Computed values

crystal, case, method, remark, O K-edge NEXAFS onset shift referenced to the same atom without the defect [eV], defect-induced shift of the same atom's O K-edge absorption centroid [eV]
a-InGaZnO4 (cooling rate 270 K/ps), "O atom (of a hydroxyl; neighbours Ga at 2.02 Å (which has 5 O), Zn at 2.07 Å (5 O), In at 2.23 Å (5 O); H at 0.974 Å; 0.97 Å from the defect) at interstitial H (charge +1; as a hydroxyl; nearest metals Zn at 2.6 Å, Ga at 2.7 Å, In at 2.7 Å, Zn at 2.7 Å and Zn at 2.8 Å)", r2SCAN with half a core hole, such values missed their lab check; a learned potential made the glass, 2.11, 1.67